DFT results

| formula | case | functional | remark | thermochemical threshold energy at 0 K [eV] |
|---|---|---|---|---|
| gas-phase ion-pair formation e⁻ + CuCl(NCMe) → CuCl⁻ + MeCN⁺ + e⁻ | NCMe: acetonitrile | r2SCAN-D4//ωB97X-D3(BJ) | not checked against measurements | 12.20 |